Calculated properties

compound; space group; system; theory; magnetic moment on the Au atom [Bohr magnetons]
nickel; Fm-3m, no. 225; foreign Au atom on the (111) crystal face, unreconstructed vicinal (557), A-type steps, 12.0 Å terraces, Au substituting for a step-edge Ni atom, one per 7.3 Å of step length; r2SCAN+rVV10 on rescaled PBEsol geometries; 0.0